Simulation summary

Rb2PbCl6(111) [Fm-3m] grown on MoTe2(0001) [P63/mmc] by r2SCAN+rVV10 → work of separation W_sep 0.29 J/m^2, minimum interfacial distance 3.76 Å, interface dipole Δ 0.79 eV
SiGe(110) contacted by Ba by r²SCAN → interfacial energy γ -0.50 J/m^2
Ge2Sb2Te5(0001) [P-3m1] covered by SiS2(100) [Ibam] by r2SCAN+rVV10 with HSE06 band edges → valence band offset ΔEv (positive if lower in Ge2Sb2Te5) -2.30 eV, conduction band offset ΔEc (positive if lower in Ge2Sb2Te5) 1.24 eV
W(110)/SrO-ended SrTiO3(001) by r2SCAN+rVV10 (remark: the interface didn't stay intact; this method failed a lab check: a work of adhesion's change between two substrates) → work of separation W_sep 1.17 J/m^2, metal–substrate work of adhesion Wa (not exceeding 2σ_metal) 1.17 J/m^2, contact angle θ 135 deg
interface of YScO3 with La0.5Y0.5ScO3, pseudomorphic on YScO3(001) by a dielectric-dependent hybrid with spin–orbit coupling → valence band offset ΔEv (positive if lower in La0.5Y0.5ScO3) -0.041 eV, calculated energy gap of YScO3 6.718 eV, calculated energy gap of La0.5Y0.5ScO3 6.356 eV
Fm-3m CeO2(111) on P63/mmc WSe2(0001) by r2SCAN+rVV10 → work of separation W_sep 0.36 J/m^2, minimum interfacial distance 3.05 Å, interface dipole Δ 0.05 eV
Au(111) on LiTaO3(11−20) (lithium niobate structure) by r2SCAN+rVV10 → interfacial separation 2.24 Å
Au-doped Cu by r²SCAN → change in stacking fault energy per unit solute concentration -0.732 mJ/m² per at.%, stacking fault energy (SFE) of the pure host 51.074 mJ/m², volume change per solute atom 7.035 Å^3
TiN on α-Ga2O3(11-20) by r2SCAN with HSE06 band edges (remark: this method failed its lab check) → electron injection barrier 0.40 eV, hole injection barrier 4.23 eV [experiment: TiN on Ga2O3 (β): Schottky barrier for electrons = 0.98 eV (single crystal, (-201) face, Richardson plot)]
Cmcm ScGe2(001) on I4/mmm Pt2Si(101) by r2SCAN+rVV10 → work of separation W_sep 2.69 J/m^2, minimum interfacial distance 2.38 Å, Φ(ScGe2) − Φ(Pt2Si) -0.97 eV
TiSi2(001) [Fddd] grown on Pb2ZrTiO6(110) [I4mm] [perovskite (100)] by r2SCAN+rVV10 → minimum interfacial distance 1.74 Å, interface dipole Δ 0.27 eV
Pd(111)/corundum-structured In2O3(01−12) by r2SCAN+rVV10 (remark: this method failed a lab check: a work of adhesion's change between two substrates) → work of separation W_sep 1.88 J/m^2, metal–substrate work of adhesion Wa (not exceeding 2σ_metal) 1.88 J/m^2, contact angle θ 90 deg
AlN(0001) contacted by Pt5Ga3 by r²SCAN → interfacial energy γ 1.57 J/m^2
Ag(001) on BN(0001) (layered boron nitride structure) by r2SCAN+rVV10 (remark: this method failed its lab check) → contact angle θ 134 deg
Si(110) contacted by Y3Si5, with Ba segregated at the interface by r²SCAN → interfacial energy γ 0.60 J/m^2
GaN covered by a-Ba0.8Ti0.2O1.2 by r2SCAN with hybrid band edges (remark: a learned potential made the glass) → valence band offset ΔEv (positive if lower in Ba0.8Ti0.2O1.2) 0.214 eV
Ag(111) [Fm-3m] grown on Ti3Al(0001) [P63/mmc] by r2SCAN+rVV10 → work of separation W_sep 3.18 J/m^2, minimum interfacial distance 2.80 Å, Φ(Ag) − Φ(Ti3Al) 0.19 eV
monolayer PtTe2/Ni(111) by r2SCAN+rVV10 with HSE06 band edges (remark: this method failed a lab check: a barrier's change between two contacts, against spectra) → electron injection barrier 0.977 eV, hole injection barrier -0.326 eV
Si covered by a-GeO2 by dielectric-dependent PBE0 (remark: a learned potential made the glass; this method failed its lab check) → calculated Eg,ins 6.645 eV
W(100) [Pm-3n] grown on AlP(110) [F-43m] by r2SCAN+rVV10 → minimum interfacial distance 2.42 Å, interface dipole Δ 0.45 eV
ScGe2(010) [Cmcm]/Si3N4(10-10) [P63/m] Schottky contact by r2SCAN+rVV10 with HSE06 band edges (remark: this method failed a lab check: a barrier's change between two metals on one substrate) → electron injection barrier 3.26 eV, hole injection barrier 2.53 eV
monolayer WSe2 covered by a-Al0.8Er0.2O1.5 by dielectric-dependent PBE0 (remark: a learned potential made the glass; this method failed its lab check; 4f levels left out) → calculated Eg,ins 6.829 eV
monolayer phosphorene/Ag(100) by r2SCAN+rVV10 → unrelaxed separation energy per unit area 0.945 J/m^2, interfacial spacing 2.569 Å, contact work function 4.299 eV, vacuum level shift on adding the 2D layer 0.186 eV
Pm-3m LaMg(100) on P21/c HfO2(111) by r2SCAN+rVV10 → minimum interfacial distance 2.27 Å, interface dipole Δ -0.85 eV
monolayer MoSe2/In(101) by r2SCAN+rVV10 with HSE06 band edges (remark: this method failed a lab check: a barrier's change between two contacts, against spectra) → electron injection barrier 0.356 eV, hole injection barrier 1.449 eV
Au(001) on PbWO4(101) (scheelite structure) by r2SCAN+rVV10 → interfacial separation 2.56 Å
In(110) [I4/mmm]/SiO2(01-11) [P3221] Schottky contact by r2SCAN+rVV10 with HSE06 band edges (remark: this method failed a lab check: a barrier's change between two metals on one substrate) → electron injection barrier 3.16 eV, hole injection barrier 4.71 eV
Si0.75Ge0.25 on (001) Si with S substitution for either Ge or Si at the interface, at a coverage of 1.69 × 10¹⁴ atoms cm⁻² by HSE06 (remark: the alloy is an ordered stand-in) → energy of the substitutional solute deep inside the Si region, relative to the primary interface site 0.07 eV, impurity energy on the Si sublattice in the first atomic plane of Si0.75Ge0.25, referenced to the principal interfacial site 0.05 eV, E_rel (Ge site, Si0.75Ge0.25 atomic layer 2, main interface site = 0) 0.00 eV, energy for Ge-site substitution in the Si0.75Ge0.25 interior with respect to the main interfacial site -0.01 eV
PtSb(10-10) [P63/mmc] grown on Bi2Se3O10(110) [C2/c] by r2SCAN+rVV10 (remark: this method failed a lab check: work of separation) → work of separation W_sep 0.19 J/m^2
Ru alloyed with Sb (T = 500 K) by r²SCAN → grain-boundary segregation free energy ΔG_seg -0.742 eV, most negative segregation energy -1.065 eV, volume change per solute atom 5.921 Å^3
ScRh3(110) [Pm-3m] grown on BN(0001) [P63/mmc] by r2SCAN+rVV10 → minimum interfacial distance 2.31 Å, interface dipole Δ 1.05 eV
Rh(111) on CeO2(111) (fluorite structure) by r2SCAN+rVV10 with HSE06 band edges → electron injection barrier 0.92 eV